Compound	Symmetry	System	Functional	Remark	Result	expt.
hexagonal GaN(0001)A contacted by cubic DyH2(111)	-	-	r2SCAN+rVV10 with HSE06 band edges	this method failed a lab check: a barrier's change between two metals on one substrate; 4f levels left out	electron Schottky barrier 1.12 eV; hole Schottky barrier 2.08 eV	-
P63/mmc Ti(0001) on Cmcm BaCu4S3(021)	-	-	r2SCAN+rVV10	-	shortest film–substrate distance 2.38 Å; interfacial dipole shift 0.428 eV	-
ordered Hf0.875Zr0.125O2	P-42m, No. 111	(111) face	DFT-r2SCAN	-	surface energy γ 1.10 J/m²	-
hexagonal Ti(10-11)/cubic SiGe(110) junction	-	-	r2SCAN+rVV10	this method failed a lab check: work of separation	work of separation 3.46 J/m²	-
YGa3	P63/mmc, No. 194	-	DFT-r2SCAN	-	magnetic moment per atom 0.00 Bohr magnetons per atom	-
Ti2AlN	P4/nmm	-	DFT-r2SCAN	-	bulk modulus B 162 GPa	Ti2AlN (MAX 211): bulk modulus = 169 GPa (anvil cell compression)
cubic NaF(100) contacted by tetragonal Ta4N5(001), lattice match 2	-	-	r2SCAN+rVV10 with HSE06 band edges	this method failed a lab check: a barrier's change between two metals on one substrate	electron Schottky barrier 0.942 eV; hole Schottky barrier 7.89 eV	-
Y3Ge5 on Ge(001)	-	-	r2SCAN with HSE06 band edges	-	electron Schottky barrier 0.395 eV; hole Schottky barrier 0.258 eV	-
rock-salt HfC	Fm-3m	-	DFT-r2SCAN	-	theoretical band gap Eg 0.00 eV	-
hexagonal ZrB2(10-11)/C15 HfMo2(111) junction	-	-	r2SCAN+rVV10	-	work of separation 4.65 J/m²; shortest film–substrate distance 2.21 Å; work function difference (ZrB2 minus HfMo2) -0.574 eV	-
antifluorite Li2O(111) contacted by cubic Fe(110)	-	-	r2SCAN+rVV10 with HSE06 band edges	this method failed a lab check: a barrier's change between two metals on one substrate	electron Schottky barrier 4.61 eV; hole Schottky barrier 2.06 eV	-
Fm-3m TiN(100) on I4/mmm TiH2(112)	-	-	r2SCAN+rVV10	-	work of separation 2.66 J/m²; shortest film–substrate distance 2.01 Å; work function difference (TiN minus TiH2) -0.432 eV	-
P-3m1 La2O3(0001) on R-3m GaGeTe(0001)	-	-	r2SCAN+rVV10 with HSE06 band edges	-	valence band offset Ev(La2O3) − Ev(GaGeTe) -1.22 eV; conduction band offset Ec(La2O3) − Ec(GaGeTe) 3.25 eV	-
Os3Ta on amorphous HfO2	-	-	DFT-r2SCAN	a learned potential made the glass; this method failed a lab check: effective work function on HfO₂	effective work function (EWF) 4.13 eV	-
P42/n Nb3Si(100) on P63/mmc Na3Sb(10-11)	-	-	r2SCAN+rVV10	this method failed a lab check: work of separation	work of separation 1.34 J/m²	-
cubic RbCl(100)/cubic CdTe(100) junction	-	-	r2SCAN+rVV10	-	work of separation 0.323 J/m²; shortest film–substrate distance 2.74 Å; interfacial dipole shift -1.06 eV	-
rhombohedral YOF(0001)/scheelite CaWO4(112) junction	-	-	r2SCAN+rVV10 with HSE06 band edges	-	valence band offset Ev(YOF) − Ev(CaWO4) 0.440 eV; conduction band offset Ec(YOF) − Ec(CaWO4) 1.52 eV	-
OsTi/HfSiO4 gate stack	-	-	DFT-r2SCAN	a learned potential made the glass; this method failed a lab check: effective work function on HfO₂	effective work function (EWF) 4.02 eV	-
Ca2N contact to 1L-phosphorene	-	-	r2SCAN+rVV10	the sheet didn't stay whole	rigid work of separation 1.92 J/m²; interface distance d 2.64 Å; WF of the contact 3.59 eV; vacuum level shift on adding the 2D layer 0.683 eV	-
Hf2Nb4SnC2P3	P-6m2, No. 187	-	DFT-r2SCAN	-	G-modulus 117 GPa; Young's modulus E 289 GPa	-
P63/mmc Ru(10-10) on F-43m InAs(110)	-	-	r2SCAN+rVV10	this method failed a lab check: work of separation	work of separation 2.54 J/m²	-
Li2ZnBe3B2O8	P-4, No. 81	-	DFT-r2SCAN	-	bulk modulus B 192 GPa	-
Ta5WC3	P3m1, No. 156	-	DFT-r2SCAN	-	bulk modulus B 281 GPa	-
cubic NaF(100)/cubic BaS(100) junction, lattice match 2	-	-	r2SCAN+rVV10 with HSE06 band edges	-	valence band offset Ev(NaF) − Ev(BaS) -3.89 eV; conduction band offset Ec(NaF) − Ec(BaS) 1.88 eV	-